Calculated properties

compound, space group, system, theory, longest center-to-vertex distance in the Co coordination polyhedron [angstrom], strain averaged over the two transverse directions [%]
Co3FeNi3Pt, "Pmm2, orthorhombic", +1.2% [010] uniaxial strain, PBEsol, 2.598, -0.286
Co3Ni5Si8, "Pm, monoclinic", -1% [001] uniaxial strain, PBE, 2.732, 0.498